First-principles data

- MgB$_{2}$F$_{8}$ in P-3m1: r2SCAN+D3(BJ) (remark: doubtful) harmonic average of the effective mass of holes over crystal directions 7.527 m_0
- WMoS2Se2 in P-6m2: PBE+D3(BJ) harmonic average of the effective mass of holes over crystal directions 0.741 m_0
- TiPb2O6 in C222: r2SCAN meta-GGA (remark: doubtful) harmonic average of the effective mass of holes over crystal directions 8.408 m_0
- magnesium hafnium oxide (MgHf$_{2}$O$_{5}$) in Cmcm, at 5 GPa: BLYP (remark: doubtful) harmonic average of the effective mass of holes over crystal directions 1.028 m_0
- calcium aluminum zirconium oxide (CaAl$_{2}$ZrO$_{6}$) in R32: GGA-PBE harmonic average of the effective mass of holes over crystal directions 1.002 m_0
- Ba2Zr2N3F3 in P-4m2: GGA-PBE harmonic average of the effective mass of holes over crystal directions 1.115 m_0
- AlB$_{2}$N$_{3}$ in Cm: MS2 harmonic average of the effective mass of holes over crystal directions 1.076 m_0
- lanthanum silver titanium oxide (LaAgTi$_{2}$O$_{6}$) in P4/mmm, +3.6% biaxial strain in the (001) plane, other dimensions held: PBEsol+U (remark: doubtful) harmonic average of the effective mass of holes over crystal directions 1.596 m_0
- Ca$_{2}$H$_{3}$PO$_{6}$ in P-62m: r2SCAN+D3(BJ)-ATM (remark: doubtful) harmonic average of the effective mass of holes over crystal directions 1.704 m_0
- Sc2ZnSiO6 in P21/c, +1.5% shear strain between [100] and [010]: DFT-LDA (remark: doubtful) harmonic average of the effective mass of holes over crystal directions 2.314 m_0
- Ga2AlBN4 in Cm: DFT-LDA harmonic average of the effective mass of holes over crystal directions 0.625 m_0
- wurtzite MgO in P63mc, at 1.5 GPa: WC harmonic average of the effective mass of holes over crystal directions 0.847 m_0
- In4Se3S in P3m1: revPBE+D3(BJ) harmonic average of the effective mass of holes over crystal directions 0.157 m_0
- GeSi5N8 in Pm, +2% uniaxial strain along [100]: GFN1-xTB (tight binding) harmonic average of the effective mass of holes over crystal directions 1.857 m_0, strain energy per atom 2.901 meV/atom, uniaxial stress (+ tensile, − compressive) 4.088 GPa
- dicesium selenide in P6$_{3}$/mmc, at 0.5 GPa: GGA-PBE (remark: doubtful) harmonic average of the effective mass of holes over crystal directions 0.925 m_0
- aluminum indium oxide (AlInO$_{3}$) in R3c: GGA-PBE harmonic average of the effective mass of holes over crystal directions 2.692 m_0